DFT-HSE06 run on diamond-cubic Ge [No. 227], complex formed by substitutional N and substitutional Si, at the measured lattice, charge 0, spin 1/2, about Cs symmetry, nucleus: Ge with 4 Ge at 2.44 to 2.45 Å, 2.44 Å from the atom with the most spin (remark: the isotropic part lacks core polarization) finished: ⁷³Ge hyperfine principal value A_1 (ordered by increasing magnitude) = -1.42 MHz, principal HFCC A(⁷³Ge), intermediate in magnitude = -2.48 MHz, germanium-73 hyperfine interaction along the principal axis of strongest coupling = -7.30 MHz
DFT-HSE06 run on alpha-quartz GeO2 [P3121], vacancy of Ge next to interstitial H, charge 0, spin 1/2, about C1 symmetry, nucleus: Ge with 4 O at 1.73 to 1.78 Å, 1.78 Å from the atom with the most spin (remark: the isotropic part lacks core polarization) finished: ⁷³Ge hyperfine principal value A_1 (ordered by increasing magnitude) = 23.7 MHz, principal HFCC A(⁷³Ge), intermediate in magnitude = 24.3 MHz, germanium-73 hyperfine interaction along the principal axis of strongest coupling = 25.4 MHz